FrTlCuF6 in Imma / r2SCAN / size of the spin moment per copper atom with spin-orbit interaction included: 0.76 Bohr magnetons
La5Co2Te2 in Cmcm / r2SCAN+rVV10 / N(EF) with SOC: 0.61 per eV per atom
sodium strontium orthoborate in P2_1/c / r2SCAN / elastic tensor component C44: 26.8 GPa / elastic tensor component C55: 38.0 GPa / elastic tensor component C66: 60.5 GPa / elastic tensor component C15: -22.1 GPa / elastic tensor component C25: 13.4 GPa / elastic tensor component C35: -7.8 GPa
Ba2GaGe in P21/m / r2SCAN / elastic tensor component C11: 44.0 GPa / elastic tensor component C12: 13.0 GPa / elastic tensor component C13: 19.7 GPa / elastic tensor component C22: 64.0 GPa / elastic tensor component C23: 15.8 GPa / elastic tensor component C33: 59.2 GPa